Within GFN1-xTB (tight binding), SiGe7 (P3m1) is found to have a theoretical HOMO-LUMO energy gap ΔE$_{HL}$ of 0.000 eV.